Simulation summary

compound; symmetry; functional; remark; energy of mixing from La2Cu4GeSb3 and La2Cu4GeP3 in the P-4m2 structure [meV/atom]
La2Cu4GeSbP2; I212121; LDA; doubtful: it includes the strain energy of another functional's geometry; -1.142